Calculated properties

crystal, space group, case, method, remark, result
a Si vacancy with added 2 H near the interface of Si4O5N2 on Si(001), -, 3.4 Å into the Si from interface 1, DFT-HSE06, one site in one model, net spin polarization N↑ − N↓ in charge state -2 0.00 μB
cubic Y₂O₃, Ia3̄, "Zr_Y-Ge_Y associate, charge +1, spin 1/2, on the Y site with 6 O at a mean 2.28 Å and the Y site with 6 O at a mean 2.28 Å, about C1 symmetry, nucleus: O with 1 Zr at 2.00 Å and 2 Y at 2.21 to 2.30 Å, 3.04 Å from the atom with the most spin", DD-PBE0 on HSE06 geometries, "this charge is never the stable one; the sign means little, as η is near 1", ¹⁷O C_Q -0.97 MHz
P vacancy decorated with H near the interface of a pseudomorphic In₀.₅Ga₀.₅As layer on InP(001), -, distance from interface 1 into the InP: 2.3 Å, DFT-HSE06, one site in one model; not checked against measurements, energy released on binding a free H atom with the Fermi level at the bottom of the In₀.₅Ga₀.₅As conduction band 2.34 eV
amorphous ZrSiO4, -, "one H2O molecule, at one cell's lowest site, centred 1.96 Å from the nearest atom of the undisturbed glass, closest contact H to O 1.60 Å, at rest", r2SCAN+rVV10, "a learned potential made the glass; bonds of the glass change; for the intact gas, which may also react with the glass", 7th highest harmonic frequency of the guest (host atoms fixed) 420 1/cm; 8th highest harmonic frequency of the guest (host atoms fixed) 270 1/cm; 9th highest harmonic frequency of the guest (host atoms fixed) 260 1/cm
Si vacancy with added H near the interface of HfO2/SiO2 on Si(001), -, "d = 3.0 Å into Si, interface 1: upper Si(001)/SiO₂", HISS, one site in one model; the same calculation in HSE06 missed its lab check, "ε(+1/0) − E_VBM, Si 0.26 eV; ε(0/-1) − E_VBM, Si 1.12 eV"
amorphous In-Ga mixed oxide with a molar In-to-Ga ratio of 2:1, -, "O atom (neighbours In at 2.03 Å (which has 4 O), In at 2.04 Å (4 O), In at 2.12 Å (6 O); 1.82 Å from the defect) at an O vacancy (charge +2; the missing O was bonded to 3 In and 1 Ga; nearest metals In at 2.3 Å, Ga at 2.4 Å, In at 2.5 Å, In at 3.2 Å and Ga at 3.5 Å)", HSE06 ΔSCF on r2SCAN geometries, "not checked against measurements; a learned potential made the glass; without the cell's charged background, about 0.2 eV higher per unit of positive charge", O 1s binding energy relative to the average for oxygen in the defect-free film 0.69 eV
TiN(001)/a-ZrO₂/TiN(001) (+5.2 O/nm²), -, Ti atom (bonded to 6 N at 1.78 to 2.40 Å; bonded to the added N; in the electrode's outer plane) at N on O's site (2.0 Å into the amorphous ZrO2 from the electrode's outer plane) in a stack, LAK ΔSCF on r2SCAN geometries, atoms' shifts narrowly missed their lab check; one small model of the interface, Ti 2p chemical shift relative to the same atom in the absence of the defect -0.45 eV
"amorphous multicomponent oxide with In, Ga and Zn cations in a mole ratio of 2:1:2", -, "O atom (bonded to 2 In and 1 Zn; 3.45 Å from the defect) at an O vacancy (charge 0; the missing O was bonded to 1 In, 1 Ga and 1 Zn; nearest metals Ga at 1.6 Å, In at 1.6 Å, Zn at 2.0 Å, In at 3.3 Å and Zn at 3.4 Å)", DFT-r2SCAN, "such values missed their lab check; a learned potential made the glass; the sign means little, as η is near 1", ¹⁷O quadrupole coupling constant (C_Q) -3.16 MHz; η_Q 0.96
GaN, -, "V_N-Mn_Ga associate, M_tot = 3 μ_B at q = +2, M_tot = 4 μ_B at q = +1", HISS, "a lower electronic state was found; from an extrapolated curve; such barriers missed their lab check, and real ones can be far lower", "classical electron trapping barrier from configuration-coordinate potential energy curves, defect charge +2 before capture 1.79 eV"
4H-SiC, -, "Cl_C, polytype 4H, hexagonal C lattice position, uncharged, paramagnetic with 1 unpaired e⁻", PBEsol (partly with r2SCAN force constants) + T-matrix, "not checked against measurements; leaves out scattering by the defect's spin or reorientation; from a small supercell, whose images affect the defect strongly", "ν_res, lowest resonant scattering frequency of phonons, sharp or broad, from phase shifts 5.8 THz"
α-Al2O3, R-3c, "S on O's site, charge +1, spin 1/2, about C2 symmetry, nucleus: S with 4 Al at 2.13 to 2.28 Å, part of the defect and with the most spin", r2SCAN on HSE06 geometries, this charge is never the stable one, C_Q(³³S) -37.2 MHz; Voronoi spin population of the atom 0.599 electrons
IrSi, Pnma, "Nbᵢ migration, lattice parameters b < a < c", DFT-r2SCAN, -, Bader charge of Nb in the lowest-energy configuration 1.54 e; Nb magnetic moment in the lowest-energy configuration 0 μB; relaxation volume Ω_rel of the lowest-energy state 25.5 Å3; d_min(Nb-Ir) in the lowest-energy configuration 2.63 Å; d_min(Nb-Si) in the lowest-energy configuration 2.65 Å
Au at the Σ7 symmetric tilt grain boundary of bcc Mo with boundary plane (321) and tilt axis [1̄11], -, 0.93 nm² per solute atom, DFT-r2SCAN, not checked against measurements, "ΔE_seg,FS from substitutional bulk Mo, minimum-energy site on either fracture surface, negative if bound -2.20 eV"
substitutional Ti (Si site) at the (101) twin boundary of NiSi in the MnP structure, -, 1.98 at/nm² of solute, DFT-r2SCAN, a lower structure may exist, "nearest-neighbor Ti-Ni distance (shortest) 2.41 Å; nearest-neighbor Ti-Si distance (shortest) 2.78 Å; titanium solute charge by Bader partitioning 1.48 e; segregation-induced normal expansion of the grain boundary, relative to the undecorated boundary 0.06 Å"
BaTiO₃ perovskite with 1 Ba→K and 1 Ti→Nb substitutions per 8 formula units, -, "one SQS model, zero stress, Cm phase, pseudocubic setting a ≤ b ≤ c, monodomain state at 0 K, mechanically clamped", DFT (LDA), "the same calculation in r2SCAN+rVV10 missed its lab check; the cell is polar, so this may be a frozen ferroelectric's response", average total (electronic + ionic) dielectric constant 77.5; static dielectric tensor component ε_aa 76.8; total (electronic + ionic) dielectric constant along b 77.8; total (ionic + electronic) dielectric constant in the c direction 77.8
HfZrO₄, Pc, "Hᵢ-Ti_Hf associate, polar orthorhombic phase, Hf and Zr in alternate (001) planes, charge -2, spin 1/2, about C1 symmetry, nucleus: O with 1 Hf at 2.02 Å, 1 Ti at 2.12 Å and 1 Zr at 2.13 Å, 2.12 Å from the atom with the most spin", DFT-HSE06, -, smallest-magnitude principal value of the ¹⁷O hyperfine tensor -1.96 MHz; ¹⁷O principal hyperfine coupling constant (middle by magnitude) 3.96 MHz; largest-magnitude principal value of the ¹⁷O hyperfine tensor 4.71 MHz; core contribution to the ¹⁷O Fermi contact term 0.52 MHz